First-principles data

Within r2SCAN+rVV10, a Cl atom (bonded to In, and to Al of the surface; one of 3 alike) of intact adsorbed InCl3 on clean α-Al2O3(0001) surface (0.73 nm⁻² coverage) is found to have a bond length Cl-In of 2.51 Å, a bond length Cl-Al (to the surface) of 2.30 Å and a height above the adsorbate-free surface's top heavy atom of 2.6 Å.